| Compound | Space group | Case | Theory | Remark | CQ(⁵⁹Co) [MHz] |
|---|---|---|---|---|---|
| alpha-Al2O3 | R-3c | Co on Al's site, charge -2, spin 1, about C3 symmetry, nucleus: Co with 6 O at 2.04 to 2.18 Å, part of the defect and with the most spin | r²SCAN on HSE06 geometries | not checked against measurements | 9.02 |